First-principles data

Formula; Symmetry; Theory; Minimum nearest-neighbour distance [Å]
Y4CuIn; P21/m, No. 11; r2SCAN; 2.711
Si2GeN4; P21/m, No. 11; r2SCAN; 1.727
La4Pd2Sn5; C2/m, No. 12; r2SCAN; 2.733
NbWAl6; C2/m, No. 12; r2SCAN; 2.667
Co8Pt3; C2/m; r2SCAN; 2.515
Nb5V; C2/m, No. 12; r2SCAN; 2.775
PtNi2; C2/m, No. 12; r2SCAN; 2.528
HfTiSiGe; P21/m; r2SCAN; 2.400
Ba3Ag4Sn2; C2/m, No. 12; r2SCAN; 2.744
Ca3Ga2Ge4; C2/m, No. 12; r2SCAN; 2.500
GaAlSSe2; Cc, No. 9; HSE06; 2.192
BaAgAsTe3; P21/m, No. 11; r2SCAN; 2.721